DFT results

Within DFT (r2SCAN), BaAl$_2$Se$_4$ (Cccm) is found to have a heat of formation of -1.53 eV per atom.

RbTaOCl$_4$ (P4) (start: r²SCAN) was studied in GW (G₀W₀@r2SCAN), where its calculated electronic band gap equals 5.50 eV.

Within DFT (r2SCAN), CsAc$_2$CuTeS$_3$ (Cmcm) is found to have a density of 5.58 g/cm3, a decomposition energy ΔE$_d$ (compound minus competing phases) of 40 meV per atom and an atomisation energy per atom of 4.66 eV per atom.

Within DFT (PBE), YSiI (P-3m1) is found to have an average volume per atom of 30.3 A^3/atom.